Computed values

L10 MnGa (P4/mmm) by r²SCAN → modulus of rigidity (G) 68.7 GPa, E 168 GPa, Poisson's ratio σ 0.22, crystal density 7.33 g/cc, bulk modulus (K) 100 GPa, A^U 0.21
AuPd₄Mn (C2/m, monoclinic) by r²SCAN → modulus of rigidity (G) 52.7 GPa, E 143 GPa, Poisson's ratio σ 0.36, crystal density 12.2 g/cc, bulk modulus (K) 165 GPa, A^U 1.2
AlInPt₂Mg₄ (P6̄m2, hexagonal) by r²SCAN → modulus of rigidity (G) 43.8 GPa, E 114 GPa, Poisson's ratio σ 0.30, crystal density 6.98 g/cc, bulk modulus (K) 91.2 GPa, A^U 0.20
BiInPd₂Zr₂ (I4̄2d, tetragonal) by r²SCAN → modulus of rigidity (G) 52.7 GPa, E 138 GPa, Poisson's ratio σ 0.31, crystal density 9.02 g/cc, bulk modulus (K) 118 GPa, A^U 0.08
CaSn2N2 (R-3m) by r2SCAN+rVV10 → modulus of rigidity (G) 25.8 GPa, E 65.2 GPa, Poisson's ratio σ 0.27, crystal density 5.56 g/cc, bulk modulus (K) 33.2 GPa, A^U 7.9
ZnNi₉Mn₂ (P4/mmm, tetragonal) by r²SCAN → modulus of rigidity (G) 91.6 GPa, E 237 GPa, Poisson's ratio σ 0.29, crystal density 8.77 g/cc, bulk modulus (K) 190 GPa, A^U 1.4
Al₃CuNi₂Sc₃ (P6̄2m, hexagonal) by r²SCAN → modulus of rigidity (G) 56.9 GPa, E 146 GPa, Poisson's ratio σ 0.29, crystal density 4.59 g/cc, bulk modulus (K) 113 GPa, A^U 1.5
La2SnGe (P21/m) by r²SCAN → modulus of rigidity (G) 37.7 GPa, E 94.4 GPa, Poisson's ratio σ 0.25, crystal density 6.56 g/cc, bulk modulus (K) 63.0 GPa, A^U 0.87
Sc4CoRu3 (I4/mmm) by r²SCAN → modulus of rigidity (G) 59.0 GPa, E 154 GPa, Poisson's ratio σ 0.30, crystal density 6.95 g/cc, bulk modulus (K) 131 GPa, A^U 0.36
Pd₅Zr₄Mg (P4/mmm, tetragonal) by r²SCAN → modulus of rigidity (G) 16.8 GPa, E 48.3 GPa, Poisson's ratio σ 0.44, crystal density 8.45 g/cc, bulk modulus (K) 121 GPa, A^U 12
BaCu2S2 (Pnma) by r²SCAN → modulus of rigidity (G) 35.3 GPa, E 91.3 GPa, Poisson's ratio σ 0.29, crystal density 5.67 g/cc, bulk modulus (K) 73.1 GPa, A^U 0.30
AuNi₂Ti₂ (P4/mbm, tetragonal) by r²SCAN → modulus of rigidity (G) 78.4 GPa, E 205 GPa, Poisson's ratio σ 0.31, crystal density 9.78 g/cc, bulk modulus (K) 178 GPa, A^U 0.09